Computed values

We ran rev-vdW-DF2 on the band of the Ta-O stretch of OH bonded to Ta (the higher in wavenumber of 2 such; 3 modes per cell) on amorphous Ta2O5 with 4.7 OH per nm² (1.3 nm² cell) (remark: not checked against measurements; one small patch, and a learned potential made the glass) and found that its per-cell infrared absorption intensity for light polarized normal to the surface is 120 km/mol.

We ran DD-RSH-CAM on Ir_Zr in t-ZrO2 and found that its d_min(Ir–O), q = +1 is 1.86 angstrom, its Ir displacement from the ideal lattice site, charge state +1 is 0.40 angstrom, its d_min(Ir–O), q = 0 is 1.95 angstrom, its Ir displacement from the ideal lattice site, charge state 0 is 0.36 angstrom, its d_min(Ir–O), q = -1 is 2.03 angstrom and its Ir displacement from the ideal lattice site, charge state -1 is 0.42 angstrom.